{"formula": "InAlSb2", "sg": "#160", "case": "(11-20) slab, 11.1 Å slab", "xc": "DFT-PBEsol", "E_vac − E_CBM [eV]": 4.03}